According to r2SCAN+SOC, Ca2PtAu (Amm2) has an E_form of -0.9 eV per atom.
According to LDA, ordered Mo0.5W0.5O3 (P-1, No. 2) (remark: doubtful: it includes the strain energy of another functional's geometry) has an E_form of -2.4 eV per atom.
At the r2SCAN level, BaRbSb (P63/mmc, No. 194) shows an E_form of -0.8 eV per atom.
At the SevenNet-0 (machine-learned potential) level, ruthenium tetraphosphide (C2221, No. 20) shows an E_form of -0.5 eV per atom.
According to PET-MAD-S 1.6+D3(BJ) (machine-learned potential), TiNa2Cs2Te4 (C222, No. 21) has an E_form of -1.1 eV per atom.
According to LDA, stannite HgCu2GeS4 has an E_form of -0.4 eV per atom.
According to PBEsol, Heusler SnPd2Hf has an E_form of -0.7 eV per atom.
At the r2SCAN level, Hf3CN2 (Immm, No. 71) shows an E_form of -1.7 eV per atom.
At the HSE06 level, CrTa3 (P4/mmm, No. 123) shows an E_form of 0.2 eV per atom.
According to rev-vdW-DF2, Mo2BSn (P63/mmc, No. 194) (remark: doubtful: it includes the strain energy of another functional's geometry) has an E_form of -0.1 eV per atom.
According to MACE-MPA-0 (machine-learned potential), ZnBa (Pm-3m, No. 221) has an E_form of -0.2 eV per atom.
According to optB86b-vdW, K2PbCl6 (P-3m1) has an E_form of -1.5 eV per atom.